Calculated properties

BAs in #216, substitutional Cd on the B site at the B-core 30° Shockley partial, Burgers vector 1/6⟨112⟩, line along ⟨110⟩, glide plane (111), core structure: glide set, with its core atoms paired along the line, one defect per 13.5 Å of line
functional: DFT (r2SCAN)
remark: this method missed its lab check in Si
binding energy to the dislocation (positive if they attract, charge 0): 1.41 eV

aqueous Ga(OH)2(H2O)-OGa(OH)2(H2O) + HCl reaction (Ga–O cleavage, Ga2O3 cluster model), explicit solvation by 3 extra waters, 1 molar etchant in preassociated form, bond from metal to entering group formed first
functional: ωB97M-V/C-PCM//B3LYP-D4
remark: this method missed its lab check; the metal has fewer neighbors than in many solids, so may react far more easily than its film; the metal may hold too few waters; ωB97M-V's barriers on metals are below measured ones; forms with a further bridge, which can be much lower, were left out
Gibbs energy barrier at 25 °C (largest rise from the reactants or any minimum reached first): 25.8 kJ/mol
log10 of the Eyring rate per bond in s⁻¹ (25 °C, 1 mol/L of preassociated etchant): 8.3

MgO, Sc-Ga pair (Sc_Mg–Ga_Mg), charge -1, spin 1/2, about C2v symmetry, nucleus: Ga with 6 O at 2.19 to 2.44 Å, part of the defect, 2.71 Å from the atom with the most spin
functional: hybrid DFT (HSE06)
remark: the isotropic part lacks core polarization
isotropic ⁶⁹Ga hyperfine coupling a: -578 MHz
axial ⁶⁹Ga hyperfine coupling b (A∥ = a + 2b): -9.36 MHz

CoSi2 in #225, Pd substituting for Si, Δμi ≤ 0 and vacancy E_f ≥ 0 as the only bounds on the rich limits, no limits from other compounds
functional: PBEsol on r²SCAN geometries
remark: not checked against measurements
solution energy (Co-rich, Pd from bulk Pd): 0.54 eV
solution energy (Si-rich, Pd from bulk Pd): 1.41 eV

a single Rh adatom on Pt(100)
functional: RPBE
remark: the same calculation in r2SCAN+rVV10 missed its lab check on metal adatoms; functionals disagree on its spin
adsorption energy from the free atom (negative if bound): -4.391 eV

amorphous Ga-Zn-O with Ga:Zn = 5:1, O atom (neighbours Ga at 1.85 Å (which has 4 O), Ga at 1.86 Å (5 O), Ga at 1.92 Å (5 O)), quenched, defect-free, sample ID 5, 1 eV broadening applied, energy calibrant: measured ZnO peak
functional: r²SCAN with a full core hole
remark: such values missed their lab check; a learned potential made the glass
onset of the O K-edge absorption (where the cross-section reaches 0.25 Mb): 532.84 eV
centroid of the O K-edge absorption (over 528 to 548 eV): 539.34 eV
peak energy of the O K-edge absorption (1st of 4 peaks): 534.2 eV
peak energy of the O K-edge absorption (2nd of 4 peaks): 537.7 eV
peak energy of the O K-edge absorption (3rd of 4 peaks): 540.9 eV
peak energy of the O K-edge absorption (4th of 4 peaks): 542.5 eV

gaseous WCl5(OSiMe3), name: pentachloro(trimethylsiloxo)tungsten
functional: binary-encounter-Bethe (BEB) theory on Hartree-Fock orbitals with an ωB97M-V threshold
remark: not checked against measurements
total electron-impact ionization cross section at 100 eV: 30.5 Å²
total electron-impact ionization cross section at 200 eV: 24.0 Å²
total electron-impact ionization cross section at 500 eV: 14.0 Å²
total electron-impact ionization cross section at 1000 eV: 8.46 Å²

amorphous In-Zn-O with In:Zn = 5:1, In atom (neighbours O at 2.15, 2.23, 2.33, 2.34, 2.51 and 2.56 Å; H at 1.73 Å; nearest metal Zn at 3.29 Å; 1.73 Å from the defect) at an O vacancy with one H 2.8 Å away (charge -1; as H on metal; the missing O was bonded to 3 In; the metals nearest to the vacant site are In at 1.5 Å, In at 1.9 Å, In at 2.3 Å, In at 2.8 Å and In at 3.4 Å)
functional: r²SCAN ΔSCF
remark: not checked against measurements; a learned potential made the glass; metals trap two of the electrons, and in HSE06 such forms are almost never as stable as charge +1; without the cell's charged background, about 0.2 eV higher per unit of positive charge
core-level In 3d binding-energy shift (relative to its element's mean in the defect-free film): -0.05 eV

amorphous Ga2O3, O atom (bonded to 3 Ga; 2.78 Å from the defect) at an O vacancy holding two H (charge 0; as two H on metals; the missing O was bonded to 3 Ga; nearest metals Ga at 1.8 Å, Ga at 1.9 Å, Ga at 2.0 Å, Ga at 2.8 Å and Ga at 3.2 Å)
functional: DFT (r2SCAN)
remark: not checked against measurements; a learned potential made the glass; with the core hole its sign may differ
initial-state O 1s binding-energy shift (relative to its element's mean in the defect-free film): -0.13 eV
initial-state O 1s binding-energy shift (relative to the same atom without the defect): -0.01 eV

diamond (Fd-3m structure) in which silicon substitutes for 3.12% of the carbon atoms (5.5×10²¹ impurities per cubic centimeter), periodic charge-neutral doping, pristine r2SCAN lattice constants, SOC not included
functional: LAK on r²SCAN geometries
remark: not checked against measurements
band velocity relative to the undoped band's (corrected for the array's band folding, conduction band, at the level that one electron per dopant would reach): 0.98
spectral weight kept by the unfolded band (conduction band, at the level that one electron per dopant would reach): 90 %
share of the band on Si (conduction band, at the level that one electron per dopant would reach): 8.8 %
share of the band on the replaced atom before doping (conduction band, at the level that one electron per dopant would reach): 3.1 %

RhCl3 + PH3 → Rh(PH2)Cl2 + HCl (gas-phase protonolysis)
functional: transition-state theory with Eckart tunneling on CCSD(T)//ωB97X-D3(BJ)
remark: the same calculation in ωB97M-V missed its lab check on rates; in ωB97M-V at 300 °C it's limited by collisions, so only an upper bound; a ground state's spin is unsure; needs a change of spin, so may be far slower; overstated, as the saddle lies below the reactants; its basis overbinds saddles with such heavy atoms, so the barrier is probably too low
log10 of the rate constant in cm³ molecule⁻¹ s⁻¹ (100 °C, singlet path, high-pressure limit): -9.4
log10 of the rate constant in cm³ molecule⁻¹ s⁻¹ (200 °C, singlet path, high-pressure limit): -9.3
log10 of the rate constant in cm³ molecule⁻¹ s⁻¹ (300 °C, singlet path, high-pressure limit): -9.3
log10 of the rate constant in cm³ molecule⁻¹ s⁻¹ (400 °C, singlet path, high-pressure limit): -9.3

bare Ru(0001), band of the antisymmetric C-H stretch of CH3 bonded to C (2 modes per cell) at the reacting site before the step Et* + H* → C2H6 (earlier: C2H6 dissociates at a bond to H), 1.0 nm² cell
functional: rev-vdW-DF2
remark: not checked against measurements
infrared intensity (per cell, field normal to the surface): 2.7 km/mol